First-principles data

DFT-r2SCAN predicts that the orthorhombic distrontium silicide (001) surface has a r²SCAN adsorption energy E<sub>ads</sub> of molecularly adsorbed CH<sub>4</sub> of -0.13 eV.
DFT-r2SCAN predicts that PaMnSi<sub>2</sub> (space group Cmcm, no. 63) (elements: metals) has a lowest formation energy of an A<sub>B</sub> + B<sub>A</sub> antisite defect pair of 1.26 eV.